Relaxed structures from a DFT study of interstitial V at the 30° Shockley partial in Si (Fd-3m)

They can include metastable forms and reference structures, such as a clean host or a free molecule. Learned potentials proposed many of the starting structures, and made any amorphous part.

The defect in the dipole's cell (Si576V, net moment 3 μB), relaxed in r2SCAN:
577
Lattice="20.5541 -18.8822 0.9265 19.5229 18.8822 -0.7957 0 0 15.3992" pbc="T T T"
Si 11.985 6.65 -0.265
Si 11.992 9.03 -0.313
Si 27.569 9.819 -0.265
Si 25.387 6.662 -0.165
Si 25.364 9.014 -0.18
Si 14.228 9.823 -0.207
Si 14.249 12.195 -0.198
Si 16.553 3.532 -0.077
Si 23.233 3.528 -0.054
Si 16.501 5.888 -0.147
Si 23.175 5.88 -0.114
Si 18.726 6.668 -0.117
Si 18.707 9.024 -0.137
Si 20.931 9.806 -0.131
Si 20.939 12.163 -0.108
Si 23.158 12.948 -0.132
Si 16.495 12.96 -0.125
Si 16.549 15.32 -0.063
Si 23.193 15.304 -0.07
Si 21.023 2.74 -0.034
Si 18.794 16.108 -0.029
Si 12.381 -0.411 0.146
Si 18.918 -0.398 0.092
Si 25.557 -0.405 0.105
Si 14.554 0.389 0.076
Si 21.124 0.386 0.078
Si 19.049 -2.751 0.189
Si 12.422 -2.779 0.27
Si 25.744 -2.755 0.28
Si 28.085 -6.667 0.418
Si 10.288 -6.036 0.437
Si 10.284 -3.727 0.438
Si 30.322 -5.849 0.522
Si 30.33 -3.464 0.477
Si 8.048 -6.73 0.554
Si 5.877 -2.772 0.669
Si 32.589 -2.697 0.813
Si 5.955 -0.391 0.843
Si 3.792 0.409 0.929
Si 39.529 -0.404 1.041
Si 37.328 0.397 1.072
Si 32.802 -0.344 1.212
Si 4.065 2.764 1.158
Si 6.333 3.529 1.243
Si 6.377 5.893 1.322
Si 33.108 3.602 1.42
Si 33.131 5.942 1.477
Si 8.626 6.646 1.524
Si 28.68 6.758 1.649
Si 10.877 9.836 1.587
Si 9.186 -0.624 1.719
Si 10.952 2.694 1.685
Si 30.897 2.884 1.669
Si 13.138 5.879 1.686
Si 15.356 9.034 1.731
Si 28.678 9.086 1.652
Si 13.176 3.516 1.768
Si 26.535 3.55 1.827
Si 19.844 5.881 1.819
Si 26.497 5.903 1.762
Si 15.368 6.671 1.76
Si 22.061 6.664 1.811
Si 22.037 9.017 1.792
Si 17.589 9.811 1.782
Si 24.254 9.797 1.755
Si 24.253 12.147 1.776
Si 17.606 12.171 1.802
Si 19.836 12.953 1.824
Si 17.683 2.745 1.872
Si 24.34 2.747 1.883
Si 19.9 3.527 1.881
Si 19.886 15.31 1.888
Si 22.113 16.105 1.877
Si 15.601 -0.399 2.05
Si 22.244 -0.403 2.014
Si 28.816 -0.383 2.009
Si 11.247 0.368 2.042
Si 17.806 0.393 2.016
Si 24.435 0.393 2.002
Si 17.964 -16.121 2.085
Si 20.189 -15.323 2.071
Si 20.237 -12.966 2.147
Si 20.174 -3.538 2.125
Si 15.727 -2.752 2.135
Si 22.389 -2.756 2.137
Si 15.818 -12.16 2.2
Si 22.467 -12.181 2.168
Si 15.82 -9.81 2.23
Si 22.484 -9.822 2.201
Si 18.035 -9.028 2.194
Si 18.012 -6.675 2.185
Si 24.705 -6.682 2.233
Si 13.571 -5.902 2.246
Si 20.229 -5.893 2.178
Si 13.528 -3.55 2.197
Si 26.897 -3.532 2.241
Si 24.716 -9.044 2.25
Si 26.936 -5.895 2.314
Si 9.169 -2.884 2.329
Si 29.12 -2.711 2.325
Si 30.882 0.617 2.264
Si 29.201 -9.854 2.41
Si 11.386 -9.058 2.354
Si 11.375 -6.721 2.375
Si 31.452 -6.665 2.474
Si 6.941 -5.955 2.499
Si 6.959 -3.616 2.544
Si 33.698 -5.897 2.651
Si 33.743 -3.53 2.713
Si 7.254 0.364 2.697
Si 36.014 -2.772 2.802
Si 2.721 -0.407 2.842
Si 0.533 0.399 2.88
Si 36.295 -0.418 3.007
Si 34.128 0.378 3.063
Si 7.477 2.705 3.152
Si 34.2 2.757 3.289
Si 32.028 6.719 3.422
Si 9.748 3.431 3.541
Si 9.753 5.822 3.482
Si 11.994 9.025 3.538
Si 29.794 3.722 3.564
Si 29.787 6.032 3.559
Si 11.989 6.646 3.584
Si 14.233 9.811 3.646
Si 27.571 9.836 3.598
Si 14.321 2.738 3.736
Si 27.658 2.769 3.742
Si 16.495 5.888 3.705
Si 23.177 5.886 3.74
Si 18.722 6.667 3.736
Si 25.386 6.68 3.692
Si 18.705 9.025 3.713
Si 25.364 9.03 3.676
Si 20.93 9.808 3.72
Si 14.257 12.178 3.658
Si 20.942 12.166 3.742
Si 23.166 12.949 3.718
Si 16.498 12.951 3.731
Si 21.023 2.743 3.821
Si 16.547 3.529 3.777
Si 23.229 3.533 3.802
Si 16.555 15.31 3.798
Si 23.212 15.308 3.777
Si 18.794 16.104 3.828
Si 18.948 -0.395 3.941
Si 21.147 0.39 3.933
Si 27.7 0.402 3.906
Si 21.28 -16.117 3.986
Si 16.882 -15.316 4.032
Si 23.521 -15.323 4.017
Si 19.055 -2.749 4.04
Si 25.526 -0.399 3.952
Si 14.443 0.388 3.957
Si 16.917 -12.959 4.105
Si 23.576 -12.963 4.095
Si 19.136 -12.173 4.081
Si 19.144 -9.816 4.115
Si 21.368 -9.034 4.122
Si 21.348 -6.678 4.111
Si 16.902 -5.892 4.111
Si 23.574 -5.899 4.142
Si 16.848 -3.539 4.061
Si 23.523 -3.543 4.082
Si 12.416 -2.772 4.127
Si 25.742 -2.748 4.128
Si 12.229 -0.426 4.052
Si 25.818 -12.189 4.164
Si 12.508 -9.832 4.246
Si 25.843 -9.822 4.189
Si 14.713 -9.028 4.165
Si 14.692 -6.679 4.159
Si 28.083 -9.042 4.307
Si 28.092 -6.662 4.263
Si 10.243 -5.909 4.296
Si 10.225 -3.549 4.302
Si 30.345 -3.453 4.303
Si 8.039 -6.707 4.414
Si 30.33 -5.842 4.359
Si 5.917 -2.795 4.514
Si 32.634 -2.734 4.638
Si 6.127 -0.431 4.635
Si 3.917 0.39 4.739
Si 30.936 0.618 4.729
Si 39.525 -0.41 4.927
Si 33.001 -0.4 4.959
Si 37.347 0.397 4.969
Si 4.082 2.754 5
Si 6.345 3.518 5.078
Si 33.142 3.614 5.238
Si 6.384 5.886 5.163
Si 33.143 5.952 5.319
Si 30.942 2.872 5.382
Si 8.63 6.644 5.368
Si 10.875 9.838 5.434
Si 13.128 5.869 5.541
Si 28.689 6.746 5.509
Si 28.683 9.076 5.508
Si 10.924 2.681 5.55
Si 13.16 3.502 5.624
Si 26.501 5.902 5.61
Si 15.361 6.664 5.615
Si 15.354 9.028 5.587
Si 22.036 9.018 5.645
Si 17.588 9.807 5.636
Si 24.251 9.798 5.612
Si 24.248 12.146 5.635
Si 17.687 2.748 5.723
Si 24.349 2.746 5.733
Si 19.904 3.53 5.735
Si 26.545 3.549 5.66
Si 19.845 5.884 5.67
Si 22.061 6.665 5.663
Si 17.608 12.166 5.657
Si 19.839 12.952 5.675
Si 19.892 15.31 5.739
Si 22.121 16.106 5.723
Si 29.006 -0.35 5.752
Si 17.826 0.395 5.844
Si 17.966 -16.116 5.936
Si 20.19 -15.317 5.925
Si 15.631 -0.399 5.859
Si 22.255 -0.401 5.882
Si 24.454 0.393 5.872
Si 20.238 -12.96 5.999
Si 15.829 -12.152 6.045
Si 22.467 -12.173 6.02
Si 18.039 -9.024 6.045
Si 18.014 -6.672 6.038
Si 20.231 -5.89 6.03
Si 13.534 -3.554 6.046
Si 20.176 -3.536 5.977
Si 15.731 -2.753 5.978
Si 22.392 -2.754 5.988
Si 11.091 0.349 5.992
Si 15.824 -9.804 6.079
Si 22.487 -9.814 6.05
Si 24.721 -9.034 6.101
Si 24.716 -6.671 6.081
Si 13.576 -5.906 6.088
Si 26.922 -3.512 6.081
Si 11.387 -9.061 6.174
Si 11.378 -6.726 6.174
Si 26.95 -5.88 6.158
Si 29.158 -2.689 6.154
Si 29.202 -9.856 6.257
Si 31.448 -6.662 6.321
Si 9.143 -2.872 6.309
Si 6.933 -5.955 6.366
Si 6.941 -3.619 6.43
Si 33.699 -5.913 6.503
Si 33.748 -3.551 6.565
Si 7.091 0.394 6.649
Si 36.008 -2.773 6.655
Si 2.775 -0.406 6.655
Si 0.58 0.397 6.714
Si 36.231 -0.411 6.872
Si 34.057 0.42 6.905
Si 9.142 -0.62 6.963
Si 7.448 2.723 7.022
Si 34.187 2.78 7.134
Si 9.745 5.83 7.337
Si 32.034 6.729 7.263
Si 9.732 3.441 7.397
Si 29.855 3.601 7.358
Si 29.827 5.944 7.382
Si 11.984 6.65 7.435
Si 11.991 9.03 7.388
Si 25.389 6.666 7.544
Si 25.365 9.016 7.527
Si 14.23 9.815 7.5
Si 27.571 9.817 7.451
Si 14.253 12.184 7.518
Si 14.332 2.737 7.583
Si 27.685 2.778 7.572
Si 16.551 3.534 7.626
Si 16.499 5.891 7.556
Si 23.178 5.882 7.591
Si 18.724 6.669 7.587
Si 18.705 9.026 7.566
Si 20.929 9.808 7.573
Si 20.937 12.164 7.596
Si 23.157 12.949 7.572
Si 16.497 12.956 7.582
Si 23.192 15.305 7.634
Si 27.883 0.434 7.703
Si 21.03 2.741 7.673
Si 23.241 3.529 7.654
Si 16.552 15.315 7.653
Si 18.796 16.107 7.679
Si 21.287 -16.117 7.833
Si 12.378 -0.411 7.847
Si 18.922 -0.396 7.798
Si 25.664 -0.39 7.769
Si 14.549 0.39 7.778
Si 21.13 0.387 7.786
Si 16.88 -15.314 7.881
Si 23.528 -15.325 7.859
Si 23.58 -12.965 7.94
Si 19.136 -12.171 7.933
Si 16.842 -3.535 7.912
Si 23.538 -3.533 7.927
Si 19.05 -2.749 7.89
Si 16.916 -12.957 7.955
Si 25.823 -12.195 8.008
Si 19.148 -9.814 7.965
Si 25.845 -9.825 8.035
Si 14.71 -9.028 8.015
Si 21.372 -9.03 7.973
Si 14.684 -6.679 8.011
Si 21.357 -6.673 7.959
Si 16.895 -5.889 7.962
Si 23.584 -5.892 7.99
Si 12.422 -2.779 7.97
Si 25.766 -2.743 7.97
Si 12.496 -9.81 8.093
Si 28.091 -6.662 8.111
Si 10.287 -6.035 8.139
Si 10.283 -3.727 8.139
Si 30.338 -3.452 8.149
Si 28.084 -9.043 8.155
Si 30.328 -5.842 8.209
Si 8.049 -6.731 8.264
Si 5.875 -2.77 8.373
Si 32.625 -2.759 8.484
Si 5.953 -0.39 8.547
Si 3.79 0.41 8.635
Si 32.977 -0.43 8.783
Si 39.541 -0.406 8.763
Si 37.345 0.396 8.811
Si 4.063 2.764 8.861
Si 6.332 3.529 8.944
Si 6.376 5.894 9.022
Si 33.138 3.617 9.095
Si 33.141 5.953 9.163
Si 8.625 6.647 9.223
Si 30.941 2.869 9.276
Si 28.715 6.698 9.335
Si 28.695 9.043 9.35
Si 10.873 9.842 9.286
Si 9.185 -0.623 9.419
Si 10.95 2.694 9.385
Si 13.136 5.88 9.387
Si 15.354 9.034 9.44
Si 13.174 3.517 9.469
Si 26.586 3.533 9.511
Si 19.844 5.881 9.52
Si 26.516 5.889 9.46
Si 15.366 6.671 9.465
Si 22.061 6.664 9.513
Si 22.038 9.017 9.494
Si 17.587 9.811 9.486
Si 24.254 9.797 9.459
Si 24.254 12.147 9.479
Si 17.603 12.171 9.51
Si 19.834 12.954 9.528
Si 31.075 0.587 9.555
Si 17.683 2.745 9.573
Si 24.377 2.744 9.58
Si 19.901 3.527 9.582
Si 19.884 15.311 9.596
Si 22.111 16.106 9.582
Si 15.598 -0.4 9.75
Si 22.291 -0.402 9.703
Si 28.94 -0.398 9.686
Si 11.245 0.368 9.742
Si 17.803 0.392 9.715
Si 24.504 0.391 9.672
Si 17.96 -16.117 9.787
Si 20.187 -15.322 9.773
Si 20.238 -12.964 9.849
Si 20.181 -3.534 9.823
Si 15.725 -2.754 9.835
Si 22.401 -2.755 9.832
Si 15.828 -12.154 9.897
Si 22.468 -12.18 9.868
Si 15.824 -9.806 9.928
Si 22.486 -9.82 9.9
Si 18.04 -9.024 9.893
Si 24.719 -9.041 9.949
Si 18.017 -6.671 9.884
Si 24.71 -6.679 9.93
Si 13.571 -5.906 9.946
Si 20.235 -5.889 9.876
Si 13.527 -3.553 9.897
Si 26.912 -3.529 9.93
Si 26.943 -5.894 10.01
Si 9.169 -2.883 10.03
Si 29.146 -2.728 10.021
Si 29.199 -9.853 10.109
Si 11.389 -9.065 10.051
Si 11.375 -6.727 10.074
Si 31.444 -6.657 10.175
Si 6.941 -5.954 10.203
Si 6.96 -3.616 10.247
Si 33.69 -5.894 10.362
Si 33.727 -3.526 10.435
Si 7.255 0.366 10.397
Si 35.997 -2.765 10.508
Si 2.72 -0.407 10.552
Si 0.532 0.398 10.598
Si 36.236 -0.405 10.729
Si 34.049 0.41 10.755
Si 7.478 2.706 10.852
Si 34.175 2.777 10.99
Si 32.037 6.703 11.119
Si 9.748 3.433 11.241
Si 9.752 5.825 11.182
Si 11.991 9.031 11.239
Si 29.87 3.623 11.258
Si 29.813 5.96 11.262
Si 11.987 6.65 11.284
Si 27.581 9.815 11.289
Si 14.319 2.737 11.435
Si 27.694 2.737 11.445
Si 16.495 5.886 11.406
Si 23.185 5.881 11.435
Si 18.721 6.667 11.435
Si 25.397 6.668 11.386
Si 18.705 9.024 11.414
Si 25.371 9.02 11.373
Si 14.227 9.82 11.352
Si 20.93 9.808 11.42
Si 14.246 12.192 11.371
Si 20.943 12.165 11.442
Si 23.166 12.95 11.418
Si 16.49 12.96 11.434
Si 21.034 2.741 11.514
Si 16.545 3.528 11.476
Si 23.244 3.527 11.493
Si 16.538 15.319 11.505
Si 23.214 15.308 11.478
Si 18.781 16.107 11.531
Si 18.957 -0.397 11.63
Si 21.162 0.387 11.614
Si 27.735 0.355 11.619
Si 21.274 -16.117 11.69
Si 16.87 -15.317 11.735
Si 23.516 -15.323 11.719
Si 19.057 -2.751 11.736
Si 25.546 -0.422 11.651
Si 14.44 0.387 11.656
Si 16.912 -12.959 11.807
Si 23.573 -12.964 11.796
Si 19.133 -12.174 11.783
Si 19.144 -9.816 11.815
Si 21.368 -9.035 11.822
Si 21.35 -6.677 11.81
Si 16.901 -5.894 11.809
Si 23.578 -5.901 11.841
Si 16.848 -3.541 11.759
Si 23.528 -3.544 11.779
Si 12.416 -2.774 11.827
Si 25.758 -2.768 11.828
Si 12.227 -0.428 11.751
V 30.151 0.958 11.759
Si 25.815 -12.191 11.864
Si 12.505 -9.843 11.944
Si 25.839 -9.825 11.889
Si 14.712 -9.035 11.865
Si 14.691 -6.684 11.858
Si 28.078 -9.046 12.007
Si 28.082 -6.668 11.965
Si 10.245 -5.914 11.995
Si 10.225 -3.553 12.002
Si 30.323 -3.469 12.015
Si 8.045 -6.722 12.109
Si 30.315 -5.851 12.066
Si 5.917 -2.791 12.214
Si 32.568 -2.685 12.328
Si 6.131 -0.43 12.335
Si 3.924 0.391 12.44
Si 32.652 -0.3 12.521
Si 39.491 -0.407 12.634
Si 37.299 0.397 12.687
Si 4.083 2.755 12.7
Si 6.346 3.519 12.778
Si 6.384 5.887 12.863
Si 33.144 3.624 12.965
Si 33.14 5.959 13.029
Si 8.63 6.645 13.069
Si 10.874 9.842 13.136
Si 10.924 2.681 13.249
Si 30.949 2.911 13.248
Si 13.127 5.87 13.239
Si 28.701 6.71 13.206
Si 28.689 9.051 13.199
Si 13.16 3.502 13.322
Si 26.508 5.882 13.305
Si 15.361 6.664 13.314
Si 15.353 9.028 13.285
Si 22.038 9.015 13.34
Si 17.587 9.808 13.333
Si 24.254 9.795 13.305
Si 24.25 12.144 13.331
Si 17.688 2.745 13.417
Si 24.355 2.742 13.426
Si 19.904 3.527 13.426
Si 26.563 3.524 13.368
Si 19.846 5.881 13.365
Si 22.063 6.662 13.357
Si 17.607 12.168 13.353
Si 19.838 12.953 13.373
Si 19.89 15.311 13.435
Si 22.12 16.107 13.42
Si 17.829 0.393 13.535
Si 17.947 -16.118 13.643
Si 20.176 -15.32 13.627
Si 15.633 -0.401 13.554
Si 22.25 -0.406 13.567
Si 28.939 -0.384 13.628
Si 24.448 0.39 13.565
Si 20.232 -12.963 13.701
Si 22.462 -12.177 13.72
Si 18.038 -9.025 13.746
Si 18.013 -6.673 13.738
Si 20.23 -5.892 13.729
Si 13.534 -3.557 13.744
Si 20.175 -3.538 13.675
Si 15.731 -2.755 13.676
Si 22.393 -2.759 13.685
Si 11.093 0.349 13.692
Si 15.827 -12.152 13.75
Si 15.823 -9.805 13.782
Si 22.483 -9.818 13.751
Si 24.717 -9.039 13.802
Si 24.709 -6.677 13.784
Si 13.575 -5.91 13.787
Si 26.914 -3.522 13.795
Si 11.388 -9.071 13.874
Si 11.378 -6.733 13.873
Si 26.942 -5.889 13.864
Si 29.152 -2.721 13.89
Si 29.2 -9.854 13.958
Si 31.441 -6.657 14.026
Si 9.144 -2.873 14.007
Si 6.936 -5.958 14.056
Si 6.943 -3.621 14.125
Si 31.037 0.666 14.068
Si 33.677 -5.865 14.202
Si 33.705 -3.484 14.267
Si 2.773 -0.405 14.349
Si 7.096 0.395 14.348
Si 35.98 -2.75 14.355
Si 0.578 0.397 14.404
Si 36.108 -0.383 14.563
Si 33.85 0.408 14.61
Si 9.145 -0.621 14.662
Si 7.45 2.724 14.722
Si 34.152 2.76 14.861
Si 9.747 5.83 15.036
Si 32.024 6.725 14.979
Si 9.734 3.442 15.096
Si 29.802 5.977 15.13
Si 29.802 3.644 15.162
Si 14.334 2.736 15.281
Si 27.646 2.761 15.308
Si 21.286 -16.118 15.529
Si 27.736 0.407 15.46
Si 16.855 -15.331 15.593
Si 23.527 -15.325 15.557
Si 23.579 -12.966 15.639
Si 19.126 -12.18 15.634
Si 16.841 -3.536 15.611
Si 23.522 -3.545 15.631
Si 16.903 -12.97 15.66
Si 25.821 -12.196 15.708
Si 19.141 -9.822 15.666
Si 25.842 -9.828 15.736
Si 14.707 -9.03 15.717
Si 21.365 -9.038 15.673
Si 14.682 -6.681 15.712
Si 21.348 -6.68 15.661
Si 16.893 -5.89 15.661
Si 23.573 -5.901 15.692
Si 12.493 -9.813 15.799
Si 28.081 -9.046 15.857
